First-principles data

[r²SCAN] elpasolite-type (NH4)2NaAlF6, (100)-oriented surface (remark: perhaps lowered by a distortion): surface energy σ = 0.49 J m⁻²
[GGA-PBEsol] NdMg5Ni in #63, (131)-oriented surface, without spin polarization: surface energy σ = 0.94 J m⁻²
[r²SCAN] Ag8Hg3Ge4MoO16 in #5, (11-1)-oriented surface (remark: perhaps lowered by a distortion): surface energy σ = 0.29 J m⁻²
[r2SCAN+rVV10] Ta3Nb2 in #139, (110)-oriented surface: surface energy σ = 2.70 J m⁻²
[GGA-PBEsol] Sc2MgO in #166, (10-11)-oriented surface: surface energy σ = 1.31 J m⁻²
[r2SCAN+rVV10] RbLiZn2O3 in #136, (110)-oriented surface: surface energy σ = 0.80 J m⁻²
[r2SCAN+rVV10] BaTl8 in #139, (411)-oriented surface: surface energy σ = 0.55 J m⁻²
[r2SCAN+rVV10] TlUF6 in Fm-3m, (100) surface: surface energy σ = 0.08 J m⁻²
[r²SCAN] Ni4FeS4 in #121, (213)-oriented surface: surface energy σ = 0.62 J m⁻²
[r²SCAN] Cu2ZnSiTe3S in Cm, (221) surface: surface energy σ = 0.38 J m⁻²
[r²SCAN] LiNbO3-type ZnTiO3, (11-26)-oriented surface: surface energy σ = 1.30 J m⁻²
[r2SCAN+rVV10] CsI4 in #14, (011)-oriented surface: surface energy σ = 0.17 J m⁻²
[r²SCAN] rhodarsenide (Rh2As), (101)-oriented surface: surface energy σ = 1.50 J m⁻²
[r²SCAN] BaMg2F6 in #123, (101)-oriented surface: surface energy σ = 0.51 J m⁻²
[r²SCAN] Y2Pd4Zn3 in #64, (111)-oriented surface: surface energy σ = 1.41 J m⁻²
[r²SCAN] Li2Ag6Al in #136, (211)-oriented surface: surface energy σ = 1.00 J m⁻²